Calculated properties

| Formula | Symmetry | System | Method | Remark | Result |
|---|---|---|---|---|---|
| Ge(100)-2×1 with each dimer capped by one OH and one H and all OH aligned along one side of the row | - | etch step (*Ge)2(*GeH)Ge(OH) + H2O(g) → (*Ge)(*GeH)Ge(OH)2 + *GeH (H2O breaking the Ge-Ge back bond), at the Ge that starts bonded to O at 1.80, Ge at 2.44, Ge at 2.45 and Ge at 2.52 Å, whose 2.45 Å bond breaks, 1.28 nm² cell | r2SCAN+rVV10 | this method missed its lab check on barriers | ΔE‡ relative to the adsorbed reactants 1.63 eV; energy of the transition state with respect to the infinitely separated reactants 0.92 eV; backward barrier 0.77 eV |
| amorphous In-Ga oxide (In:Ga = 1:5) | - | O atom (neighbours Ga at 1.95 Å (which has 3 O), Ga at 2.00 Å (5 O), In at 2.10 Å (3 O), In at 2.58 Å (5 O); 2.59 Å from the defect) at an O vacancy holding one H (charge -1; as H on metal; the missing O was bonded to 1 In and 2 Ga; nearest metals In at 1.8 Å, Ga at 2.0 Å, Ga at 2.2 Å, Ga at 3.3 Å and Ga at 3.5 Å) | LAK on r2SCAN geometries | such values missed their lab check; a learned potential made the glass; metals trap two of the electrons, and in HSE06 such forms are almost never as stable as charge +1 | nuclear quadrupole coupling constant C_Q of ¹⁷O 4.24 MHz; quadrupole asymmetry parameter η 0.36 |
| (0001) face of beta-Si3N4 bearing 6.0 NH2 and 6.0 NH species per square nanometre | - | N atom (in a molecule with no bond to the surface; bonded to 2 C and Zr; accepting an H bond from N; one of 3 alike) of intact adsorbed ZrCp(NMe2)3, coverage 0.67 per nm² | PBEsol ΔSCF on r2SCAN+rVV10 geometries | not checked against measurements | N 1s CLS relative to gas-phase ZrCp(NMe2)3 reference (N bonded to 2 C and Zr, mean over 3 atoms) -0.59 eV |
| bare GeO2 rutile (110) | - | etch step *Ge + *OH + HBr(g) → *Ge-Br + H2O(g) (HBr turning OH into H2O; once the site has reacted with 1 HBr), 1.07 nm² cell | r2SCAN+rVV10 | sensitive to the slab's thickness | length of the newly formed Ge–Br bond in the product 2.35 Å |
| uncovered (110) face of tungsten | - | surface W atom (bonded to 10 W, and to Si and I of the adsorbate; 0.1 Å above the adsorbate-free surface's top heavy atom; one of 2 alike) beside reacted SiI4 (split into Si (on W) and 4 × I (on W)), coverage 0.88 per nm² | r2SCAN+rVV10 | other products may be lower | shortest W–W bond 2.71 Å; longest W-W bond distance 3.28 Å; surface–adsorbate W–Si bond length 2.48 Å; surface–adsorbate W–I bond length 2.95 Å |
| gaseous LaEt2(OH) | - | name: diethyl(hydroxo)lanthanum | r2SCAN-D4//ωB97X-D3(BJ) | not checked against measurements | vertical ionization energy 7.08 eV; adiabatic ionization energy (AIE) including structural rearrangement of the cation 6.33 eV; AEA 0.35 eV; negative-ion vertical detachment energy 0.56 eV |
| HfZrO4 | Pc | Pt on Hf's site, polar orthorhombic phase, Hf and Zr in alternate (001) planes, charge +1, spin 1/2, about C1 symmetry, nucleus: O with 1 Pt at 1.92 Å, 1 Zr at 2.38 Å and 1 Hf at 2.43 Å, with the most spin | r2SCAN on HSE06 geometries | - | electric quadrupole interaction constant eQV_zz/h of O-17 8.57 MHz; N↑ − N↓ in the atom's Voronoi cell 0.494 electrons |
| La on Hf's site in a stack of monoclinic HfO2(010) between TiN(001) electrodes with 7.5 more O per nm² | - | 8.5 Å from the electrode's outer plane at interface 1, in the monoclinic HfO2, at a site bonded to 7 O, 9.4×10¹³ per cm² | r2SCAN | one site in one model | charge state adopted at the electrode's Fermi energy -1 e; defect-to-electrode electron transfer (Bader charge analysis) -0.34; Bader charge on La 2.14 e; minimum bond length at the La atom (La–O bond) 2.230 Å |
| reaction Si3H8* → SiH3SiH2* + SiH3* on Si-terminated IrSi(011) (axes b < a < c) precovered with 8.9 Cl per nm² | - | 1.57 nm² cell | harmonic transition-state theory on RPBE//rev-vdW-DF2 | only an estimate, as no saddle converged; the reactant is unbound in this method, so this means little | decadic logarithm of the forward rate coefficient in s⁻¹ at 200 °C -16.0; decadic logarithm of the forward rate coefficient in s⁻¹ at 300 °C -10.8; decadic logarithm of the forward rate coefficient in s⁻¹ at 400 °C -7.1 |
| phosphosilicate glass with one P to eight Si (modelled as Si32P4O74) | - | reaction Si-O + CH3OH → Si-OCH3 + H-O of one molecule with one Si-O bond, at one 1.63 Å bond picked for a low transition state, with the attacked Si bonded to 4 O, and the leaving O to 1 P and 1 Si at an angle of 155° to the bond, before the molecule comes | r2SCAN+rVV10 | the glass is a bond-switching model | Bader charge on the attacked Si atom 3.27 e; atoms-in-molecules (AIM) net charge of the leaving oxygen -1.60 e |
| reactant complex of the gas-phase oxidative addition IrCp(CO) + HBr → IrHCpBr(CO) | - | triplet | r2SCAN-D4//ωB97X-D3(BJ) | not checked against measurements; strong spin-orbit coupling is left out | enthalpy change from the free reactants at 298 K -44.6 kJ mol⁻¹ |
| β-Ga2O3 | C2/m | Be on Ga's site next to a vacancy of Ga, charge -1, spin 1/2, on the Ga site with 4 O at a mean 1.84 Å and the Ga site with 6 O at a mean 2.00 Å, about C1 symmetry, nucleus: Ga with 5 O at 1.87 to 1.99 Å, part of the defect, 3.3 Å from the atom with the most spin | PBEsol on HSE06 geometries | this charge is never the stable one; the ground state is unsure; the sign means little, as η is near 1 | CQ(⁶⁹Ga) 29.3 MHz |
| a-In-Ga-O (cation ratio In:Ga = 2:1) | - | Ga atom (bonded to 4 O; 3.54 Å from the defect) at interstitial H (charge -1; as a hydroxyl; nearest metals Ga at 2.4 Å, In at 2.7 Å, In at 2.8 Å, Ga at 2.8 Å and In at 3.0 Å) | r2SCAN | not checked against measurements; a learned potential made the glass; it may ionize in a larger cell; metals trap two of the electrons, and in HSE06 such forms are almost never as stable as charge +1; without the cell's charged background, about 0.2 eV higher per unit of positive charge; with the core hole its sign may differ | initial-state ΔBE(Ga 1s) vs. the Ga mean in the defect-free film -0.22 eV; Ga 1s binding energy shift in the initial-state approximation, relative to the same atom without the defect -0.54 eV |
| AlN | - | palladium-on-aluminum substitution, charge -3, atom: N with 3 Al at 1.79 to 1.80 Å and 1 Pd at 2.19 Å, 2.2 Å from the defect | HSE06 ΔSCF on r2SCAN geometries | such values missed their lab check | N 1s XPS chemical shift relative to the defect-free host -2.64 eV |
| cubic In2O3 | - | rhenium-on-indium substitution, charge +4, on the In site with 6 O at 2.13 to 2.23 Å, atom: O with 1 Re at 1.83 Å and 3 In at 2.38 to 2.49 Å, 1.8 Å from the defect | HSE06 ΔSCF on r2SCAN geometries | such values missed their lab check | O 1s XPS chemical shift relative to the defect-free host 2.89 eV |
| abstraction reaction Ti(CH3)Cl3 + NH2 → Ti(CH2)Cl3 + NH3 in the gas phase | - | - | transition-state theory with Eckart tunneling on r2SCAN-D4//ωB97X-D3(BJ) | not checked against measurements | log₁₀[k∞(100 °C)/(cm³ molec⁻¹ s⁻¹)] -13.0; log₁₀[k∞(200 °C)/(cm³ molec⁻¹ s⁻¹)] -13.0; log₁₀[k∞(300 °C)/(cm³ molec⁻¹ s⁻¹)] -12.9; log₁₀[k∞(400 °C)/(cm³ molec⁻¹ s⁻¹)] -12.9 |
| C | Fd-3m | sulfur–hydrogen complex (S_C–H_i), in its lowest form at each charge | HSE06 | - | acceptor level (0/-) above Ev 5.28 eV; dε(0/-1)/dP, referenced to the VBM 6 meV/GPa; pressure dependence of the (0/-1) level depth below EC, d(EC − ET)/dP 0 meV/GPa |
| O segregated at the Σ5 (210)[001] symmetric tilt grain boundary in fcc Au | - | one solute atom per 0.76 nm² | RPBE | only its sign in r2SCAN was checked against measurements | ΔW_sep per solute atom (Rice-Wang), solute at the most stable site of either fracture surface, negative for embrittlement -0.83 eV |
| AlAs | F-43m | in shear on (111) along [-1-12], other stresses relaxed | r2SCAN | - | ρv² of the slowest elastic wave under 21% shear strain 7.3 GPa; ρv² of the slowest elastic wave under 28% shear strain 0.6 GPa |
| thermal ALD of TiN on N/Ti-terminated TiN(100) from Ti(N(CH3)2)3Cp, then N2H4 | - | doses: 10 Pa for 2 s then 100 Pa for 10 s, with 5 s purges | a mean-field microkinetic model on r2SCAN+rVV10//rev-vdW-DF2 (worse than guessing on published processes) | this model missed its lab check; the model lacks some of a nitride's states, so a lack of growth may be false; growth from the precursor alone may be false; the model has no sink for the precursor's carbon, so any that stays limits growth; no growth of TiN; that may be false, as this functional puts deposition too far uphill | net growth per cycle (GPC) of N at 100 °C 0.00 atoms/nm²; net growth per cycle (GPC) of Ti at 100 °C 0.00 atoms/nm²; net growth per cycle (GPC) of N at 200 °C 0.00 atoms/nm²; net growth per cycle (GPC) of Ti at 200 °C 0.00 atoms/nm² |
| reaction Ta(CH3)3Cl2* → Ta(CH3)3Cl* + Cl* on Al-terminated Al3Ta(110) precovered with 3.6 CH3CH(CH2)CH3 per nm² | - | 1.4 nm² cell | harmonic transition-state theory on r2SCAN+rVV10//rev-vdW-DF2 | the same calculation in rev-vdW-DF2 missed its lab check on clean surfaces' barriers; the barrier may be too high, as the path starts above the reactants' lowest state; the saddle has no imaginary mode on a rigid slab; the layer rearranges into a higher form than its reference, and a lower one may exist; may be too fast, as any rise to the separated fragments isn't counted | decadic logarithm of the forward rate coefficient in s⁻¹ at 200 °C 2.9; decadic logarithm of the forward rate coefficient in s⁻¹ at 300 °C 4.7; decadic logarithm of the forward rate coefficient in s⁻¹ at 400 °C 6.0; log10 of the probability of reaction per impinging gas molecule at 300 °C, provided the layer does not block it -8.8 |
| GaAs | - | boron–tellurium complex (B_Ga–Te_As), charge +1 | r2SCAN | such values missed their lab check; one k-point can split like atoms by about 0.3 eV | As 3d binding-energy shift from the defect-free crystal in the initial-state approximation (average of 3 atoms 2.7 Å from the defect center) 0.49 eV |
| BaTiO3 in the perovskite structure with 2 Na and 2 Nb substituting for Ba and Ti, respectively, per 8 f.u. | - | one quasi-random cell, stress-free, space group Cm | r2SCAN+rVV10 | not checked against measurements | VBM O fraction 0.99; proportion of the conduction band edge derived from titanium states 0.73; proportion of the conduction band edge derived from niobium states 0.20; proportion of the conduction band edge derived from oxygen states 0.06 |
| the reaction AlH3* + NiCl2* → AlH3Cl* + NiCl* on Al-terminated Ni2Al3(10-11) | - | - | r2SCAN+rVV10//rev-vdW-DF2 | the same calculation in rev-vdW-DF2 missed its lab check | activation barrier with respect to the separately adsorbed reactants 0.67 eV |